Simulation summary

| Formula | Symmetry | Functional | Result |
|---|---|---|---|
| Zr2CoAl8 | P4/mmm | r2SCAN | ΔE_f -0.5 eV per atom |
| ZrRhCu2 | I4/mmm | r2SCAN | Zr 4d partial density of states at the Fermi level per eV per Zr atom 0.45; Rh 4d partial density of states at the Fermi level per eV per Rh atom 0.18; Cu 3d partial density of states at the Fermi level per eV per Cu atom 0.084 |
| SrPd2In4 | Pnma | r2SCAN | occupation n_4d per Pd atom 9.4; occupied Pd 4d band center relative to the Fermi level -3.12 eV; occupation n_5s per In atom 1.2; occupied In 5s band center relative to the Fermi level -5.46 eV; occupation n_5p per In atom 2.1; occupied In 5p band center relative to the Fermi level -2.75 eV |
| C14H8Br6 | P-1 | r2SCAN+SOC | r2SCAN-calculated gap including spin-orbit effects 2.57 eV |